Simulation summary

## fcc copper (110) with a clean, smooth surface, 1×1 surface unit cell
DFT-r2SCAN results
remark: not checked against measurements
fraction of electrons reflected into another band: 0.00

## Si-terminated MnP-type NiSi(011) with a flat, clean surface, cut with its top layer 0.78 Å above the next (Ni) layer, primitive surface cell
DFT-r2SCAN results
remark: not checked against measurements
fraction of electrons reflected into another band: 0.53

## Pnma Ru2Si(010) with a flat, clean surface, primitive surface cell
DFT-r2SCAN results
remark: not checked against measurements
fraction of electrons reflected into another band: 0.57

## bcc Mo(110) with an ordered adlayer of one H atom per primitive surface cell, 1×1 surface unit cell
DFT-r2SCAN results
remark: not checked against measurements; the layer's order was imposed; the layer has no moiré or disorder to scatter from
fraction of electrons reflected into another band: 0.04

## Al-terminated D022 Al3Nb(101) with a flat, clean surface, cut with its top layer 0.88 Å above the next (Al) layer, termination variant 1, primitive surface cell
DFT-r2SCAN results
remark: not checked against measurements
fraction of electrons reflected into another band: 0.07

## CsCl-type NiAl(110) with a flat, clean surface, primitive surface cell
DFT-r2SCAN results
remark: not checked against measurements
fraction of electrons reflected into another band: 0.04

## Al-terminated L12 Al3Sc(100) with a flat, clean surface, 1×1 surface unit cell
DFT-r2SCAN results
remark: not checked against measurements
fraction of electrons reflected into another band: 0.04

## Al-terminated θ-CuAl2(001) with a flat, clean surface, primitive surface cell
DFT-r2SCAN results
remark: not checked against measurements
fraction of electrons reflected into another band: 0.11